When the (110) surface of Ag3Sn2Ge3P6 [I-43m] is calculated with r2SCAN+rVV10 (remark: may be polar), the γ_surf is 1.0 J/m2.
When the (100) facet of triclinic Rb₄Hf₄Ge₃O₁₆ [P1] is calculated with DFT-r2SCAN (remark: may be polar), the γ_surf is 0.6 J/m2.
We ran DFT-r2SCAN on the (100) facet of tetragonal LaAg₈Al₄ [I4/mmm] and found that its γ_surf is 1.1 J/m2.
When the (013) facet of orthorhombic WTcSiP [Pmm2] is calculated with DFT-r2SCAN, the γ_surf is 2.3 J/m2.